Calculations on Eu-151 Mossbauer data on EuIrSn$_{2}$ in Cmcm, orthorhombic with r2SCAN yield a Eu Mössbauer isomer shift with respect to EuF$_{3}$ of -8.8 mm/s, a Eu quadrupole coupling constant of -17.76 mm/s, an electric field gradient V$_{zz}$ at Eu of -14.1 ×10²¹ V/m² and a η$_{Q}$(Eu) of 0.77.
Calculations on Eu-151 Mossbauer data on EuY$_{3}$ in Imm2, orthorhombic with r2SCAN yield a Eu Mössbauer isomer shift with respect to EuF$_{3}$ of -3.6 mm/s, a Eu quadrupole coupling constant of 5.19 mm/s, an electric field gradient V$_{zz}$ at Eu of 4.13 ×10²¹ V/m² and a η$_{Q}$(Eu) of 0.96.
Calculations on the 151Eu Mössbauer spectrum of C8H6EuNO8 in P-1 with r2SCAN+rVV10 yield a Eu Mössbauer isomer shift with respect to EuF$_{3}$ of 0.8 mm/s.
Calculations on Eu-151 Mossbauer data on EuCu$_{6}$P$_{2}$ in P4/mmm, tetragonal with r2SCAN yield a Eu Mössbauer isomer shift with respect to EuF$_{3}$ of -9.7 mm/s, a Eu quadrupole coupling constant of -0.32 mm/s, an electric field gradient V$_{zz}$ at Eu of -0.26 ×10²¹ V/m² and a η$_{Q}$(Eu) of 0.00.